Computed values

| compound | symmetry | functional | formation energy from the elements [eV/atom] |
|---|---|---|---|
| RhRu6 | R-3m | PET-OMAD-S (machine-learned potential) | 0.10 |